Simulation summary

HSE06 run on V4Pd5 (001) (I4/mmm, no. 139), 7.4-Å-thick slab (remark: doubtful: it includes the strain energy of another functional's geometry) finished: E_surf = 1.59 J m-2